- tetragonal Al3CuPt2 (space group P-4m2, No. 115), Ni-for-Pt substitution (Ni_Pt), 1 in 8: r2SCAN meta-GGA electronic DOS in a window of about ±0.4 eV centered on the Fermi energy 0.382 states/eV per atom
- tetragonal MoNb2Si2 (space group P4/mbm, No. 127), W-for-Mo substitution (W_Mo), 1 in 6: r2SCAN meta-GGA electronic DOS in a window of about ±0.4 eV centered on the Fermi energy 0.575 states/eV per atom
- orthorhombic Pt3MnSr2Si4 (space group C222, No. 21), Cu-for-Pt substitution (Cu_Pt) (4-fold site), 1 in 9: vdW-DF2 electronic DOS in a window of about ±0.4 eV centered on the Fermi energy 0.541 states/eV per atom, spin polarization near EF -6.76 %, net spin magnetization integrated over the cell 8.306 μB, maximum site-projected spin moment 2.840 μB
- trigonal Mo3V8Hf (space group P3m1, No. 156), neutral vanadium-site vacancy (v_V) (site 1 of 4), 36-atom cell: HSE06 hybrid DFT electronic DOS in a window of about ±0.4 eV centered on the Fermi energy 0.573 states/eV per atom
- Y3NbFe8 (space group Cm), neutral Nb-on-Fe antisite (site 1 of 4), 36-atom cell: DFT (PBEsol) electronic DOS in a window of about ±0.4 eV centered on the Fermi energy 0.938 states/eV per atom, spin polarization near EF -12.30 %, net spin magnetization integrated over the cell 32.62 μB, maximum site-projected spin moment 1.871 μB
- monoclinic AuPd3Te8 (space group C2/m, No. 12): r2SCAN+SOC electronic DOS in a window of about ±0.4 eV centered on the Fermi energy 0.484 states/eV per atom
- Ni4AuIn (space group F-43m): AM05 (remark: not the ground state; doubtful) electronic DOS in a window of about ±0.4 eV centered on the Fermi energy 1.071 states/eV per atom
- rhombohedral TiZr2Hf4N7 (space group R3m, No. 160), C-for-N substitution (C_N) (site 4 of 7), 4.76% C: HSE06 hybrid DFT electronic DOS in a window of about ±0.4 eV centered on the Fermi energy 0.261 states/eV per atom
- cubic SnCo2Mn (space group Fm-3m, No. 225), W-for-Mn substitution (W_Mn), 1 in 8: DFT (PBEsol) electronic DOS in a window of about ±0.4 eV centered on the Fermi energy 0.474 states/eV per atom, spin polarization near EF 25.41 %, net spin magnetization integrated over the cell 39 μB, maximum site-projected spin moment 3.273 μB
- TiTaW2 (space group P4mm): HSE06 hybrid DFT electronic DOS in a window of about ±0.4 eV centered on the Fermi energy 0.884 states/eV per atom
- orthorhombic Al6Fe (space group Cmcm, No. 63), Ni-for-Al substitution (Ni_Al) (site 3 of 3), 1 in 24: HSE12 electronic DOS in a window of about ±0.4 eV centered on the Fermi energy 0.199 states/eV per atom
- SrZn3Ga (space group I4mm): mBEEF electronic DOS in a window of about ±0.4 eV centered on the Fermi energy 0.419 states/eV per atom
- trigonal Mo3NbSSe7 (space group P3m1, No. 156), Cl-for-S substitution (Cl_S), 1 in 4: HSE06 hybrid DFT electronic DOS in a window of about ±0.4 eV centered on the Fermi energy 0.204 states/eV per atom
- Sr2Ir3AgGe4 (space group C222), neutral Ge vacancy (site 1 of 3), 30-atom cell: r2SCAN meta-GGA electronic DOS in a window of about ±0.4 eV centered on the Fermi energy 0.552 states/eV per atom
- α-VSr2O4, Bi-for-Sr substitution (Bi_Sr), 1 in 10: OFR2 electronic DOS in a window of about ±0.4 eV centered on the Fermi energy 0.244 states/eV per atom, spin polarization near EF 89.39 %, net spin magnetization integrated over the cell 5.94 μB, maximum site-projected spin moment 1.174 μB
- tetragonal Ga4PtIr3Sr2 (space group P-4m2, No. 115), Si-for-Ga substitution (Si_Ga) (site 1 of 3), 1 in 16: DFT (PBEsol) electronic DOS in a window of about ±0.4 eV centered on the Fermi energy 0.386 states/eV per atom
- rhombohedral Zr2Al4C5 (space group R-3m, No. 166), B-for-C substitution (B_C) (next to 5 Al), 1 in 15: r2SCAN+D3(BJ)-ATM electronic DOS in a window of about ±0.4 eV centered on the Fermi energy 0.203 states/eV per atom
- monoclinic Al8Rh5Ir (space group P2/m, No. 10): DFT (PBEsol) electronic DOS in a window of about ±0.4 eV centered on the Fermi energy 0.426 states/eV per atom, energy relative to the composition-weighted average of Ir3Al4 and Rh3Al4 in their R-3m forms 8.023 meV atom⁻¹
- Pd8AuZn2 (space group C2/m): HISS electronic DOS in a window of about ±0.4 eV centered on the Fermi energy 0.414 states/eV per atom
- tetragonal Co2MnSi (space group P4/mmm, No. 123), neutral Mn-site vacancy (V_Mn), 32-atom cell: r2SCAN meta-GGA electronic DOS in a window of about ±0.4 eV centered on the Fermi energy 0.499 states/eV per atom, net spin magnetization integrated over the cell 33.28 μB, maximum site-projected spin moment 3.129 μB
- Hf4SSe6Te (space group P3m1), neutral Se vacancy (site 5 of 6), 36-atom cell: HSE06+D3(BJ) electronic DOS in a window of about ±0.4 eV centered on the Fermi energy 0.265 states/eV per atom
- FeGe2 (space group I4/mcm): DFT (PBEsol) electronic DOS in a window of about ±0.4 eV centered on the Fermi energy 0.561 states/eV per atom, spin polarization near EF -31.57 %, maximum site-projected spin moment 1.162 μB [measured: ordered moment = 1 μB (for Fe, 4.2 K, approximate)]
- cubic Sn2Pd (space group Fm-3m, No. 225), neutral Sn-site vacancy (V_Sn), 24-atom cell: HSE06 hybrid DFT electronic DOS in a window of about ±0.4 eV centered on the Fermi energy 0.354 states/eV per atom
- Co3Al4 (space group R3m), Ni substituting for Co (site 3 of 3), 8.33% Ni: r2SCAN meta-GGA electronic DOS in a window of about ±0.4 eV centered on the Fermi energy 0.535 states/eV per atom, spin polarization near EF -41.19 %, net spin magnetization integrated over the cell 16.09 μB, maximum site-projected spin moment 1.740 μB